Simulation summary

Formula  Symmetry  Case  Functional  Remark  Formation energy with Fermi level in mid gap [eV]
AsB₂P  P4̄m2, #115  arsenic-site oxygen, growth conditions giving the lowest defect formation energy  r2SCAN with HSE06 band edges  -  4.31
silicon disulfide  P2₁/c, #14  sulfur-site chlorine, site 4e, (x, y, z) = (0.25, 0.14, 0.49), μ limit with the lowest defect E_form  r2SCAN+rVV10 with HSE06 band edges  further charges may be stable  1.32
SrCaO2  I41/amd  Ca vacancy, in the growth that favours it most  r2SCAN with HSE06 band edges  -  0.20
zirconia  Pca2₁, #29  zirconium-site boron, growth conditions giving the lowest defect formation energy  r2SCAN with HSE06 band edges  -  1.55
AgGeP₃Si  Cm, #8  antisite phosphorus on the germanium sublattice, growth conditions giving the lowest defect formation energy  r2SCAN with HSE06 band edges  -  1.18
BaN₁₀Si₇  Pc, #7  antisite silicon on the nitrogen sublattice, 2a site (0.22, 0.16, 0.34), most favorable growth conditions for the defect  r2SCAN with HSE06 band edges  further charges may be stable  4.02
Sr2CaBN3  P4/mmm  C on N's site, site 2h at 0.5 0.5 0.34, in the growth that favours it most  r2SCAN with HSE06 band edges  -  1.38
Mg2CdS3  Fdd2  Li on Mg's site, site 8a at 0 0 0.5, in the growth that favours it most  r2SCAN with HSE06 band edges  -  0.35
calcium cyanamide  R3̄m, #166  calcium-site yttrium, growth conditions giving the lowest defect formation energy  r2SCAN with HSE06 band edges  further charges may be stable  0.32
alpha-silicon nitride  -  silicon-site phosphorus, 6c site at fractional coordinates (0.09, 0.83, 0.29), growth optimized for forming this defect  r2SCAN with HSE06 band edges  further charges may be stable  1.33
Mg₄Se₆Sn  Cc, #9  tin-site antimony, growth conditions giving the lowest defect formation energy  r2SCAN+rVV10 with HSE06 band edges  further charges may be stable  0.49
lithium hexachloroniobate  R3̄, #148  lithium-site magnesium, growth conditions giving the lowest defect formation energy  r2SCAN+rVV10 with HSE06 band edges  further charges may be stable; The perfect crystal gains by a distortion that a defect or a carrier set off in another calculation, so it is probably unstable at 0 K, and these numbers are for the undistorted form  -0.71
Ca₂Sb  I4/mmm, #139  antimony-site selenium, growth conditions giving the lowest defect formation energy  r2SCAN+rVV10 with HSE06 band edges  further charges may be stable  0.67
Ag2Al2Te3S  C2  Te on S's site, in the growth that favours it most  r2SCAN+rVV10 with HSE06 band edges  Its formation energy is below zero at every Fermi level, so either the crystal takes up this defect in bulk, or a competing phase that would limit it isn't listed  -0.16
ordered CdTe₀.₇₅Se₀.₂₅  Pmm2, #25  cadmium vacancy, 1a site (0, 0, 0), most favorable growth conditions for the defect  r2SCAN+rVV10 with HSE06 band edges  further charges may be stable  1.32
zinc silicate-III  -  zinc-site lithium, growth conditions giving the lowest defect formation energy  r2SCAN with HSE06 band edges  further charges may be stable  0.94
beta-AgVO3  Cm  interstitial H, in equilibrium with the phases into which the crystal would decompose  r2SCAN with HSE06 band edges  -  0.47
ordered GeSe₀.₇₅S₀.₂₅  P1̄, #2  interstitial sulfur, growth conditions giving the lowest defect formation energy  r2SCAN+rVV10 with HSE06 band edges  further charges may be stable  1.74
Ba3(BO3)P  P63/mmc  F on O's site, in the growth that favours it most  r2SCAN with HSE06 band edges  -  1.44
Rb2CdCl4  I4/mmm  interstitial Rb, in the growth that favours it most  r2SCAN+rVV10 with HSE06 band edges  further charges may be stable  0.05
Bi₂MgO₅  Pbca, #61  hydrogen interstitial, assuming phase equilibrium with the bulk decomposition products  r2SCAN with HSE06 band edges  further charges may be stable  -0.11
Hg3ZnS4  P-43m  Hg on Zn's site, in the growth that favours it most  r2SCAN+rVV10 with HSE06 band edges  -  0.08
CdZn4Se5  I-4m2  N on Se's site, site 4f at 0 0.5 0.65, in the growth that favours it most  r2SCAN with HSE06 band edges  -  2.08
BeK₄P₂  R3̄m, #166  potassium vacancy, 6c site at fractional coordinates (0, 0, 0.21), growth optimized for forming this defect  r2SCAN+rVV10 with HSE06 band edges  further charges may be stable  1.25
bismuth telluroiodide  P2₁/m, #11  antisite iodine on the tellurium sublattice, assuming phase equilibrium with the bulk decomposition products  r2SCAN+rVV10 with HSE06 band edges  -  0.25
rhombohedral yttrium oxyfluoride  R3̄m, #166  oxygen-site nitrogen, growth conditions giving the lowest defect formation energy  r2SCAN with HSE06 band edges  -  1.46
Bi6ZnO7(PO4)2  C2  Er on Bi's site, site 4c at 0.03 0.54 0.74, in the growth that favours it most  r2SCAN with HSE06 band edges  -  0.66
CaMgP2O7  P-1  interstitial O, in the growth that favours it most  r2SCAN with HSE06 band edges  -  1.75
α-AgI₃O₈  -  silver-site cadmium, 2b site (0.5, 0, 0.03), in equilibrium with the compound's decomposition products  r2SCAN with HSE06 band edges  further charges may be stable  1.14
AlPS4  P-42c  Mg on Al's site, in the growth that favours it most  r2SCAN+rVV10 with HSE06 band edges  -  0.76
ordered Mg₀.₅Zn₀.₅Te  P4̄m2, #115  antisite tellurium on the zinc sublattice, growth conditions giving the lowest defect formation energy  r2SCAN+rVV10 with HSE06 band edges  further charges may be stable  1.62
AgBi₃O₁₀P₂  P1, #1  oxygen vacancy, 1a site at x = 0.82, y = 0.35, z = 0.01, in equilibrium with the competing phases the host would decompose into  r2SCAN with HSE06 band edges  further charges may be stable  2.82